Cu2Nb2Sr in I4/mmm, No. 139, in the unit cell of SrNb2Ir2
functional: HISS
near-Fermi-level density of states (DOS, window half-width ≈ 0.2 eV): 1.227 states/eV per atom

LuGaO3 in Imma
functional: r²SCAN
electron band mass: 0.39 m0

AuTa4C2S in P-6m2, No. 187
functional: r²SCAN
bulk resistivity at room temperature: 38.9 micro-ohm cm

Ca2Sb2O7 in P-1
functional: HSE06
calculated energy band gap: 4.02 eV
lab value: Ca2Sb2O7 (Imma): band gap = 4.02 eV